Computed values

According to rVV10, Al4S4TeSe (Cm) has an electron band mass of 0.73 m_0.
According to LMBJ, PdPtAgS3 (C2/m) (remark: doubtful) has an electron band mass of 0.37 m_0.
At the DFT (LDA) level, Ca2Sr2I3Br5 (Cm) shows an electron band mass of 0.67 m_0.
At the DFT-r2SCAN level, Na6K3AsP2 (Immm) shows an electron band mass of 0.16 m_0.
According to DFT-r2SCAN, AlZn2RbS4 (I-42m) has an electron band mass of 0.22 m_0.
According to TASK, AuBaO4 (P-1) (remark: doubtful) has an electron band mass of 1.86 m_0.
At the WC level, TiGe2O6 (P-31m) shows an electron band mass of 1.14 m_0.
At the HISS level, Al4GaN5 (I-4) (remark: doubtful) shows an electron band mass of 0.37 m_0.
According to rVV10, LaFBrI (R3m) (remark: doubtful) has an electron band mass of 2.01 m_0.
At the DFT (LDA) level, Au2HgGeS2Se2 (C2) shows an electron band mass of 0.26 m_0.
At the vdW-DF-C09 level, Al4InP4Sb (R3m) shows an electron band mass of 0.34 m_0.
According to DFT-HSE06, ZrSn2F8 (C2/m) (remark: doubtful) has an electron band mass of 1.18 m_0.
According to rMS-RPBEl, Au2Cs3Cl2Br3 (I4/mmm) has an electron band mass of 0.45 m_0.
According to DFT-r2SCAN, Au2Na2Se3S (Amm2) has an electron band mass of 0.63 m_0.
According to DFT (LDA), PbCd4S3Se2 (Imm2) has an electron band mass of 0.68 m_0.
According to r²SCAN+rVV10, MgSiO3 (Pmma) has an electron band mass of 0.43 m_0.
According to r²SCAN+rVV10, Mg3Zn3Se4Te2 (P3m1) has an electron band mass of 0.20 m_0.
At the EV93 level, Ba3GeSe5 (I4/mcm) shows an electron band mass of 0.60 m_0.
At the DFT-HSE06 level, ZnGa4P4S (R3m) shows an electron band mass of 0.34 m_0.
According to DFT-HSE06, CGe3Si6 (Imm2) has an electron band mass of 0.21 m_0.
According to SCAN+rVV10, Ag2BeSiSe4 (I-4) has an electron band mass of 0.16 m_0.
According to mBJ, SnInAlSrO6 (R3) has an electron band mass of 0.37 m_0.
According to DFT-r2SCAN, Sn4CaSe3S2 (Cm) (remark: doubtful) has an electron band mass of 0.25 m_0.
According to DFT-r2SCAN, Sn2Pb4SeSTe4 (Cm) (remark: doubtful) has an electron band mass of 0.16 m_0.
According to revTPSS, TlGeSbCl6 (P312) has an electron band mass of 0.57 m_0.
According to DFT-r2SCAN, Ti3Pt3SnSi2 (Imm2) (remark: doubtful) has an electron band mass of 0.59 m_0.
According to DFT (LDA), Al4ScN5 (I-4m2) has an electron band mass of 0.48 m_0.
At the DFT-r2SCAN level, Ba3STe2 (P-3m1) shows an electron band mass of 0.41 m_0.
According to r²SCAN+D3(BJ), Sr2InO3Cl (P4/nmm) has an electron band mass of 0.37 m_0.
At the AK13 level, Zn3PbSe2Te2 (Amm2) shows an electron band mass of 0.42 m_0.
At the optB88-vdW level, AuRb4Br2Cl (P2/m) (remark: doubtful) shows an electron band mass of 0.62 m_0.
At the r²SCAN+D4 level, Li2In2SeS3 (C2) shows an electron band mass of 0.30 m_0.